DFT results

Formula & Theory & Remark & Result \\
\hline
Si grain-boundary diffusion in fcc Rh along the Σ5 (210)[001] symmetric tilt boundary & RPBE & the same calculation in r2SCAN missed its lab check & activation energy including any defect formation (along [001]) 1.33 eV; activation energy including any defect formation (along [1-20]) 2.01 eV; activation energy in the easiest direction minus the bulk's -1.29 eV; activation energy in the easiest direction minus the bulk's, plus the segregation energy -2.17 eV \\
Ti diffusion along the Σ7(321)[-111] STGB in fcc Ir & r²SCAN & this method missed its lab check & activation energy including any defect formation (along [-111]) 2.74 eV; activation energy including any defect formation (along [1-45]) 2.87 eV; activation energy in the easiest direction minus the bulk's -1.70 eV; activation energy in the easiest direction minus the bulk's, plus the segregation energy -1.72 eV \\